Calculated properties

Formula, Space group, Functional, Conduction-band effective mass along c [m₀], Electron effective mass along b [m₀], Electron effective mass along a [m₀]
germyl chloride, Cmc21, r²SCAN+rVV10, 0.54, 0.56, 0.62